Task: estimate the PBEsol+U+V result for WFeCl₅ (C2/m) (element: W).
Answer: mean U by linear response 3.10 eV, mean V to the ligands by linear response 0.23 eV and d share of the valence-band top by PBEsol+U+V 59 %

Q: What does PBEsol+U+V give for α-iron(II) sulfate (element: Fe)?
A: The mean U by linear response is 7.83 eV, the mean V to the ligands by linear response is 1.14 eV and the d share of the valence-band top by PBEsol+U+V is 5 %.

Task: estimate the PBEsol+U+V result for CrVO₅P (C2/c) (element: Cr).
Answer: mean U by linear response 6.68 eV, mean V to the ligands by linear response 1.27 eV and d share of the valence-band top by PBEsol+U+V 71 %

Q: What does PBEsol+U+V give for TcBaO₃ (Pm3̄m) (element: Tc)?
A: The mean U by linear response is 4.91 eV, the mean V to the ligands by linear response is 1.37 eV and the d share of the valence-band top by PBEsol+U+V is 32 %.

Task: estimate the PBEsol+U+V result for CoTeO₄ (P2₁/c) (element: Co).
Answer: mean U by linear response 8.39 eV, mean V to the ligands by linear response 1.13 eV and d share of the valence-band top by PBEsol+U+V 15 %

Q: What does PBEsol+U+V give for rhombohedral CuLaO₃ (element: Cu)?
A: The mean U by linear response is 9.61 eV, the mean V to the ligands by linear response is 1.19 eV and the d share of the valence-band top by PBEsol+U+V is 7 %.

Q: What does PBEsol+U+V give for FeB₂O₄ (P1̄) (element: Fe)?
A: The mean U by linear response is 7.02 eV, the mean V to the ligands by linear response is 0.74 eV and the d share of the valence-band top by PBEsol+U+V is 14 %.

Q: What does PBEsol+U+V give for MoFeCl₆ (R3) (element: Mo)?
A: The mean U by linear response is 4.15 eV, the mean V to the ligands by linear response is 0.53 eV and the d share of the valence-band top by PBEsol+U+V is 33 %.

Q: What does PBEsol+U+V give for VNa₃NF₅ (P1̄) (element: V)?
A: The mean U by linear response is 6.84 eV, the mean V to the ligands by linear response is 1.37 eV and the d share of the valence-band top by PBEsol+U+V is 61 %.

Task: estimate the PBEsol+U+V result for Ag5Zn2Fe3O10 (C2/m) (element: Fe).
Answer: mean U by linear response 7.79 eV, mean V to the ligands by linear response 1.19 eV and d share of the valence-band top by PBEsol+U+V 38 %

Task: estimate the PBEsol+U+V result for Mo₂O₃ (molybdenum(III) oxide) (R3̄c) (element: Mo).
Answer: mean U by linear response 4.56 eV, mean V to the ligands by linear response 0.95 eV and d share of the valence-band top by PBEsol+U+V 63 %

Task: estimate the PBEsol+U+V result for NiK₂Br₃Cl (Immm) (element: Ni).
Answer: mean U by linear response 6.60 eV, mean V to the ligands by linear response 0.28 eV and d share of the valence-band top by PBEsol+U+V 1 %

Task: estimate the PBEsol+U+V result for VCuKF₇ (C2/c) (element: Cu).
Answer: mean U by linear response 8.91 eV, mean V to the ligands by linear response 1.09 eV and d share of the valence-band top by PBEsol+U+V 53 %

Q: What does PBEsol+U+V give for MnNaAs (P4/nmm) (element: Mn)?
A: The mean U by linear response is 5.40 eV, the mean V to the ligands by linear response is 0.26 eV and the d share of the valence-band top by PBEsol+U+V is 23 %.

Task: estimate the PBEsol+U+V result for Fe₃ZnO₆ (R3) (element: Fe).
Answer: mean U by linear response 6.61 eV, mean V to the ligands by linear response 1.19 eV and d share of the valence-band top by PBEsol+U+V 12 %

Task: estimate the PBEsol+U+V result for CrFe₄LiO₈ (C2/m) (element: Cr).
Answer: mean U by linear response 6.60 eV, mean V to the ligands by linear response 1.14 eV and d share of the valence-band top by PBEsol+U+V 21 %

Task: estimate the PBEsol+U+V result for V₂Al₃Li₅O₁₀ (C2/m) (element: V).
Answer: mean U by linear response 5.71 eV, mean V to the ligands by linear response 0.95 eV and d share of the valence-band top by PBEsol+U+V 48 %

Task: estimate the PBEsol+U+V result for TcVOF₅ (P2/c) (element: Tc).
Answer: mean U by linear response 5.14 eV, mean V to the ligands by linear response 1.46 eV and d share of the valence-band top by PBEsol+U+V 29 %

Q: What does PBEsol+U+V give for CuMnP (P4₂/mmc) (element: Mn)?
A: The mean U by linear response is 5.55 eV, the mean V to the ligands by linear response is 0.42 eV and the d share of the valence-band top by PBEsol+U+V is 54 %.

Q: What does PBEsol+U+V give for scacchite (manganese chloride) (element: Mn)?
A: The mean U by linear response is 4.97 eV, the mean V to the ligands by linear response is 0.00 eV and the d share of the valence-band top by PBEsol+U+V is 19 %.

Task: estimate the PBEsol+U+V result for CrAlO₃ (R3̄) (element: Cr).
Answer: mean U by linear response 6.39 eV, mean V to the ligands by linear response 0.97 eV and d share of the valence-band top by PBEsol+U+V 15 %

Task: estimate the PBEsol+U+V result for rhombohedral lanthanum ferrite (R3̄c) (element: Fe).
Answer: mean U by linear response 6.21 eV, mean V to the ligands by linear response 0.96 eV and d share of the valence-band top by PBEsol+U+V 12 %

Q: What does PBEsol+U+V give for MnRb₂O₃ (C2/c) (element: Mn)?
A: The mean U by linear response is 7.22 eV, the mean V to the ligands by linear response is 1.16 eV and the d share of the valence-band top by PBEsol+U+V is 0.0 %.

Task: estimate the PBEsol+U+V result for Fe₂Co₃Ca₂O₁₀ (C2) (element: Fe).
Answer: mean U by linear response 6.77 eV, mean V to the ligands by linear response 0.95 eV and d share of the valence-band top by PBEsol+U+V 19 %

Task: estimate the PBEsol+U+V result for Fe₂CuNa₂O₆ (C2) (element: Fe).
Answer: mean U by linear response 6.84 eV, mean V to the ligands by linear response 1.11 eV and d share of the valence-band top by PBEsol+U+V 16 %

Task: estimate the PBEsol+U+V result for Li2MnVF6 (R3) (element: V).
Answer: mean U by linear response 5.88 eV, mean V to the ligands by linear response 1.32 eV and d share of the valence-band top by PBEsol+U+V 85 %

Task: estimate the PBEsol+U+V result for MnPtO4 (I41md) (element: Mn).
Answer: mean U by linear response 7.66 eV, mean V to the ligands by linear response 1.34 eV and d share of the valence-band top by PBEsol+U+V 19 %

Q: What does PBEsol+U+V give for Fe₂VO₄ (vanadium ferrite) (Imma) (element: Fe)?
A: The mean U by linear response is 6.79 eV, the mean V to the ligands by linear response is 1.03 eV and the d share of the valence-band top by PBEsol+U+V is 35 %.

Q: What does PBEsol+U+V give for CsVF3 (P63/mmc) (element: V)?
A: The mean U by linear response is 5.73 eV, the mean V to the ligands by linear response is 1.05 eV and the d share of the valence-band top by PBEsol+U+V is 83 %.

Q: What does PBEsol+U+V give for α-manganese dioxide (element: Mn)?
A: The mean U by linear response is 7.69 eV, the mean V to the ligands by linear response is 1.37 eV and the d share of the valence-band top by PBEsol+U+V is 6 %.

Q: What does PBEsol+U+V give for spinel cadmium chromite (element: Cr)?
A: The mean U by linear response is 6.51 eV, the mean V to the ligands by linear response is 1.04 eV and the d share of the valence-band top by PBEsol+U+V is 19 %.

Task: estimate the PBEsol+U+V result for FeCuRbF₇ (Pc) (element: Cu).
Answer: mean U by linear response 8.47 eV, mean V to the ligands by linear response 1.44 eV and d share of the valence-band top by PBEsol+U+V 20 %